thermal ALD of rhodium on Rh(100) with RhCp(C2H4)2 as the precursor, O3 as the first co-reactant and H2 as the second, doses: 10 Pa for 2 s then 100 Pa for 10 s then 100 Pa for 10 s, with 5 s purges by a mean-field microkinetic model on RPBE//rev-vdW-DF2 (worse than guessing on published processes) (remark: this model missed its lab check; the precursor already loosens a ligand as it lands; the model has no sink for the precursor's carbon, so any that stays limits growth; no sign that the precursor is stable; saturation is unsure, as dense layers rebuild the surface; near this end, the outcome rests on a by-product's vapour pressure, which is very unsure; near this end, etching may be this functional's error) → ALD process window, max. temperature (50–400 °C scanned) 375 °C